Simulation summary

formula  space group  system  theory  remark  ZPL of the conduction-band-to-defect transition (initial charge state +1) [eV]  reorganisation energy λ for electron capture by a centre of charge +1 [eV]  average phonon energy ⟨ħω⟩ for electron trapping at a defect of charge +1 [meV]  lower bound on the Huang–Rhys factor S for electron capture in charge state +1  classical electron capture barrier for charge state +1 [eV]  emission linewidth at room temperature for electron capture by the +1 charge state [eV]
wurtzite CdSe  P63mc  palladium interstitial defect (Pd_i)  r2SCAN+rVV10 with HSE06 band edges  a lower state may be missing  1.03  0.27  17  15.6  0.52  0.28